We ran LAK on r2SCAN geometries on heavily lead-doped AlN (P63mc, 2.78% of the aluminum replaced, 1.3×10²¹ dopant atoms/cm³) (periodic array of neutral dopants, at the undoped r2SCAN lattice, no spin-orbit coupling) (remark: not checked against measurements; the conduction band edge is ill-defined) and found that its shift on doping of the lowest level into which the conduction band edge splits (minority spin) is -1.776 eV, its spectral weight of the lowest level into which the conduction band edge splits (minority spin) is 22 %, its shift on doping of the second-lowest level into which the conduction band edge splits (minority spin) is 0.226 eV and its spectral weight of the second-lowest level into which the conduction band edge splits (minority spin) is 76 %.